{"formula": "zinc manganese sulfide (ZnMn2S4)", "sg": "No. 141", "xc": "DFT (PBEsol)", "cell length a [Å]": 6.811, "unit-cell edge length c [Å]": 9.636}